We ran r²SCAN on Sm3Ni4Si4I in I-4m2 and found that its crystal density is 6.60 g/cm^3, its formation energy ΔE$_{cp}$ relative to the most competing phases is 31 meV per atom and its total DOS at the Fermi energy is 0.62 per eV per atom.
We ran r²SCAN on intermetallic MgCr$_{2}$Pt$_{8}$Cu in P4/mmm and found that its crystal density is 16.53 g/cm^3, its formation energy ΔE$_{cp}$ relative to the most competing phases is 37 meV per atom, its cohesive energy per atom is 5.24 eV per atom and its total DOS at the Fermi energy is 0.90 per eV per atom.
We ran r2SCAN+U on LiSr$_{7}$Cu$_{16}$O$_{24}$ (lithium strontium copper oxide) in Pmm2 and found that its crystal density is 5.33 g/cm^3, its formation energy ΔE$_{cp}$ relative to the most competing phases is 43 meV per atom and its total DOS at the Fermi energy is 0.14 per eV per atom.
We ran r²SCAN on SiSe$_{2}$ in P4$_{2}$/nmc and found that its crystal density is 4.01 g/cm^3, its formation energy ΔE$_{cp}$ relative to the most competing phases is 73 meV per atom and its cohesive energy per atom is 3.69 eV per atom. Experimentally, SiSe2 (Ibam) has a density of 3.65 g/cm³. Experimentally, SiSe2 (phase not stated) has a cohesive energy of 3.61 eV per atom (heats of formation).
We ran r2SCAN+rVV10 on CrV$_{5}$F$_{24}$ (chromium vanadium fluoride) in P-1 and found that its crystal density is 3.53 g/cm^3, its formation energy ΔE$_{cp}$ relative to the most competing phases is 36 meV per atom and its cohesive energy per atom is 4.72 eV per atom.
When InAlSb2 in Pna21 is calculated with r2SCAN+rVV10, the crystal density is 5.04 g/cm^3, the formation energy ΔE$_{cp}$ relative to the most competing phases is 7 meV per atom and the cohesive energy per atom is 3.21 eV per atom.
We ran r2SCAN+rVV10 on B$_{2}$SO$_{6}$ in Ibam and found that its crystal density is 2.92 g/cm^3, its formation energy ΔE$_{cp}$ relative to the most competing phases is 30 meV per atom and its cohesive energy per atom is 5.61 eV per atom.
We ran HSE06 on La$_{24}$V$_{7}$O$_{45}$(BO$_{3}$) in P1 and found that its crystal density is 5.85 g/cm^3 and its formation energy ΔE$_{cp}$ relative to the most competing phases is 62 meV per atom.
We ran r2SCAN+rVV10 on KAlF$_{4}$ (potassium aluminum fluoride) in P4/mbm and found that its crystal density is 3.09 g/cm^3, its formation energy ΔE$_{cp}$ relative to the most competing phases is -2 meV per atom and its cohesive energy per atom is 5.06 eV per atom.
When LaCoGa in P4/nmm is calculated with r²SCAN, the crystal density is 6.84 g/cm^3, the formation energy ΔE$_{cp}$ relative to the most competing phases is 48 meV per atom, the cohesive energy per atom is 4.24 eV per atom and the total DOS at the Fermi energy is 0.67 per eV per atom.
When SrSi$_{4}$O$_{9}$ in Ama2 is calculated with r²SCAN, the crystal density is 2.90 g/cm^3, the formation energy ΔE$_{cp}$ relative to the most competing phases is 43 meV per atom and the cohesive energy per atom is 6.33 eV per atom.
We ran r2SCAN+rVV10 on LaY$_{3}$ON$_{3}$ in R3m and found that its crystal density is 6.31 g/cm^3, its cohesive energy per atom is 6.58 eV per atom and its total DOS at the Fermi energy is 0.127 per eV per atom.